Computed values

With PET-MAD-S 1.6 (machine-learned potential), we obtain for MoSiGe in P3212 (+1.5% biaxial strain in the (11-20) plane, other dimensions held) a strain energy of 8.369 meV/atom and an average in-plane stress (tensile positive) of 6.180 GPa. Calculations on CGaMnZr in P-6m2, hexagonal with r²SCAN (remark: doubtful: it includes the strain energy of another functional's geometry) yield an enthalpy of formation of -0.37 eV per atom. Calculations on Ba3SrGe2O6 in P-3m1 (+2% biaxial strain in the (10-10) plane) with rMS-RPBEl (remark: doubtful) yield an effective mass of electrons of 0.97 m_e. With SCAN+rVV10, we obtain for LaFBr2 in R3m an enthalpy of formation of -3.21 eV per atom. With GFN1-xTB (tight binding), we obtain for Mo2NbPtSe8 in P2/m (at 2 GPa) (remark: doubtful: it relaxed to a cell whose proportions differ from the given one's by over 8%) a density of states N(E) averaged over approximately EF ± 0.4 eV of 0.902 states/eV per atom. With SCAN0, we obtain for ordered Cd0.75Mg0.25S0.25Se0.75 in P3m1, trigonal a calculated direct gap Eg,dir of 2.825 eV. Calculations on MgPb2ZnTe4 in P3m1 (on the lattice of MgHg2ZnTe4) with PBEsol yield a density of states N(E) averaged over approximately EF ± 0.2 eV of 0.107 states/eV per atom. With TM, we obtain for Ag12Bi3Sn in P4/mmm, tetragonal a density of states N(E) averaged over approximately EF ± 0.4 eV of 0.309 states/eV per atom. With PBEsol, we obtain for Cd3I3Sb in Pm-3m, cubic a density of states N(E) averaged over approximately EF ± 0.2 eV of 0.315 states/eV per atom, a G_VRH of 16.46 GPa, a Young's modulus (Voigt–Reuss–Hill average) of 43.54 GPa, an elastic constant C11 of 79.00 GPa, an elastic constant C12 of 22.03 GPa and an elastic constant C44 of 11.21 GPa. With SevenNet-0 (machine-learned potential), we obtain for Al2BaO6Sn in P4/mmm, tetragonal a bulk elastic modulus of 171 GPa. Calculations on IrNi5 in P-62m with r²SCAN yield a density of states N(E) averaged over approximately EF ± 0.2 eV of 1.218 states/eV per atom, a spin polarization near the Fermi level of -73.63 %, a highest spin moment of any atom of 0.856 μ_B and an atomic orbital magnetic moment (most magnetic element) of 0.102 μ_B. With PBEsol, we obtain for GeMo5 in Cmmm, orthorhombic (remark: doubtful: the average over energy may be far from the value at the Fermi level itself, and can even change the other way) a density of states N(E) averaged over approximately EF ± 0.2 eV of 0.824 states/eV per atom.